When electrons in cesium carbonate (Cs2CO3) (space group No. 62) is calculated with r2SCAN with spin–orbit coupling, the Seebeck coefficient (1e+18 cm⁻³ doping, 300 K) is -423 μV K⁻¹, the Seebeck coefficient (1e+19 cm⁻³ doping, 300 K) is -231 μV K⁻¹ and the Seebeck coefficient (1e+20 cm⁻³ doping, 300 K) is -79 μV K⁻¹.

When X1-holmium monosilicate is calculated with r2SCAN, the 1D u_rms(Ho) at 0 K is 0.030 Å, the 1D u_rms(Si) at 0 K is 0.039 Å and the 1D u_rms(O) at 0 K is 0.055 Å.

When CaGa2S4 (space group Fddd) is calculated with r2SCAN (remark: without LO-TO splitting), the highest optical phonon frequency at Γ is 411 cm^-1.

We ran r2SCAN on Ti8CN7 (space group Fm-3m) (remark: without LO-TO splitting) and found that its highest optical phonon frequency at Γ is 677 cm^-1.

We ran r2SCAN on O9V2Zn4 (space group No. 4) (remark: signs depend on the cell's orientation) and found that its piezoelectric coefficient d34 is 4.7 pC/N and its piezoelectric coefficient d36 is -7.8 pC/N.

When CdClK4O15V5 (space group No. 75) is calculated with r2SCAN, the elastic constant C16 is 2.5 GPa.

We ran r2SCAN on As2InO8Sc (space group No. 119) and found that its band center of the strongest IR absorption is 780 cm^-1, its intensity of the strongest infrared line is 3362 km/mol, its sum of infrared (IR) band intensities is 8721 km/mol and its highest LO frequency of the IR-active modes is 938 cm^-1.

We ran r2SCAN with spin–orbit coupling on holes in zinc-blende aluminum arsenide (space group No. 216) and found that its Seebeck coefficient (1e+18 cm⁻³ doping, 900 K) is 687 μV K⁻¹, its Seebeck coefficient (1e+19 cm⁻³ doping, 900 K) is 490 μV K⁻¹, its Seebeck coefficient (1e+20 cm⁻³ doping, 900 K) is 298 μV K⁻¹ and its Seebeck coefficient (1e+21 cm⁻³ doping, 900 K) is 138 μV K⁻¹.